Calculated properties

| Formula | Case | Functional | Remark | Result |
|---|---|---|---|---|
| amorphous SiO₂ surface bearing 4.1 OH groups per nm² | reaction O-H* + MoOCl4 → O-MoOCl3* + HCl at a full inhibitor layer of ethanol (bound by EtOH + OH* → C2H5O* + H2O; 3.4 per nm²), surface cell area 1.45 nm² | r2SCAN+rVV10 | not checked against measurements; one patch of a glass that a learned potential made; the slab has a lower form | apparent activation energy relative to the separated reactants 1.19 eV; transition-state energy relative to the adsorbed state 1.84 eV; shift of the transition-state energy by the inhibitor, inhibited less uninhibited surface, each at its best site 1.64 eV; final-state energy with products adsorbed, relative to reactants at infinite separation 0.66 eV; energy of the separated products relative to the separated reactants 0.29 eV |
| bare ruthenium(0001) | reaction Ru(C6H6)(chd) → C12H13Ru* + H* (by C-H scission; Ru(C6H6)(chd) = (benzene)(1,3-cyclohexadiene)ruthenium) at a full inhibitor layer of (dimethylamino)trimethylsilane (bound by SiMe3(NMe2) → SiC5H14N* + ½ H2; 1.9 per nm²), surface cell area 1.57 nm² | rev-vdW-DF2//r2SCAN+rVV10 | not checked against measurements; the inhibitors move aside, over an unknown barrier | apparent activation energy relative to the separated reactants -0.06 eV; transition-state energy relative to the adsorbed state 0.48 eV; shift of the transition-state energy by the inhibitor, inhibited less uninhibited surface, each at its best site 2.56 eV; final-state energy with products adsorbed, relative to reactants at infinite separation -0.68 eV |